First-principles data

* Mn_5 adsorbed on NH-for-N substituted TiN(111) (the next N layer fully replaced by NH): r2SCAN+rVV10 (remark: an idealized termination; this method missed its lab check; reactions weren't searched for, so a lower one may exist) energy of the surface-bond-breaking configuration relative to the lowest-energy intact configuration -1.94 eV
* Ni_2 on β-Mo2N-structured tetragonal W2N(001), bare surface: PBEsol (remark: the surface is metastable, as it has a lower form; the same calculation in r2SCAN+rVV10 missed its lab check; reactions weren't searched for, so a lower one may exist) energy of the surface-bond-breaking configuration relative to the lowest-energy intact configuration -1.37 eV